Simulation summary

Compound  Symmetry  System  Functional  Remark  Result
cubic Y2O3  Ia-3  N on O's site next to Si on Y's site, charge +1, C1 symmetry, local vibrational mode: the 3rd highest of 5, shared by the defect's Si and N  HSE06 at r²SCAN's lattice  its lab check passed, but had no case like this  harmonic wavenumber 764 cm-1
the gas-phase dissociative ionization e⁻ + WCl4(OiPr)2 → WCl3(OiPr)2 + Cl⁺ + 2 e⁻  -  -  ωB97M-V//ωB97X-D3(BJ)  not checked against measurements  thermochemical threshold energy at 0 K 15.38 eV
nitrogen-vacancy–fluorine complex near the interface of Al$_{2}$O$_{3}$-capped GaN(0001)  -  0.9 Å into the GaN from interface 2, the N face, (000-1), of GaN against Al2O3  HSE06  one site in one model; not checked against measurements  passivation reaction energy (negative if exothermic) exchanging atoms with F2 molecules (Fermi level at mid-gap of GaN) -4.58 eV; passivation reaction energy (negative if exothermic) from HF, releasing 1/2 H2 (Fermi level at mid-gap of GaN) -1.68 eV
gallium(III) arsenide  -  arsenic–tellurium complex (As$_{\mathrm{Ga}}$–Te$_{\mathrm{As}}$), charge 0, spin 1/2, about C3v symmetry, nucleus: As with 4 Ga at 2.44 to 2.45 Å, 5.53 Å from the atom with the most spin, mean of 3 alike  HSE06  the isotropic part lacks core polarization; in a test radical the isotropic part was over 25% off the all-electron value  isotropic ⁷⁵As hyperfine coupling a 52.6 MHz; axial ⁷⁵As hyperfine coupling b (A∥ = a + 2b) 3.81 MHz
O vacancy near the Al$_{2}$O$_{3}$/Ga-terminated GaAs(001) interface  -  4.7 Å into the amorphous Al2O3 from interface 2, the lower cation-terminated (001) face of GaAs against Al2O3, at a site bonded to 4 Al  HSE06  one site in one model  net spin moment (charge state +1) 1 μB; shortest distance across the vacancy, Al-Al (charge state +1) 3.01 Å; largest Hirshfeld spin of one atom, on Al (charge state +1) 0.22 μB
oxidation of the Si-Si bond in the silicon cluster model SiH$_{2}$(OH)-SiH$_{3}$ by H$_{2}$SO$_{5}$ in aqueous solution  -  3 further explicit waters, etchant at 1 mol/L, its parts already together, multistep oxidation  LC-ωPBE-D3(BJ)/SMD//B3LYP-D4  this method missed its lab check  Gibbs energy barrier at 25 °C (largest rise from the reactants or any minimum reached first) 103.7 kJ/mol; log10 of the Eyring rate per bond in s⁻¹ (25 °C, 1 mol/L of preassociated etchant) -5.4
AlN(10-10) with one OH adsorbed at each top-layer Al site and one H at each top-layer N site  -  C atom (bonded to 3 H and N; one of 8 alike) of intact adsorbed Hf(NMe2)4, coverage 1.08 per nm²  r²SCAN ΔSCF on r²SCAN+rVV10 geometries  not checked against measurements; the surface is metastable, as it has a lower form; at best metastable, as a reacted form is lower  core-level C 1s binding-energy shift (relative to C bonded to 3 H and N in gaseous Hf(NMe2)4, a mean over 8 such atoms) -0.96 eV; initial-state part of the C 1s shift (relative to C bonded to 3 H and N in gaseous Hf(NMe2)4, a mean over 8 such atoms) -0.08 eV; final-state (screening) part of the C 1s shift (relative to C bonded to 3 H and N in gaseous Hf(NMe2)4, a mean over 8 such atoms) -0.88 eV
a-In-Ga-O (cation ratio In:Ga = 2:1)  -  Ga atom (neighbours O at 1.86, 1.88, 2.00 and 2.01 Å; H at 1.90 Å; nearest metal In at 3.17 Å; 1.9 Å from the defect) at an O vacancy holding one H (charge +1; as H on metal; the missing O was bonded to 2 In and 1 Ga; nearest metals Ga at 2.0 Å, In at 2.1 Å, In at 2.2 Å, In at 3.4 Å and In at 3.6 Å)  LAK on r²SCAN geometries  such values missed their lab check; a learned potential made the glass; includes a lasting rearrangement of the glass; the sign means little, as η is near 1  quadrupole coupling C_Q of ⁷¹Ga 10.9 MHz; field-gradient asymmetry η 0.98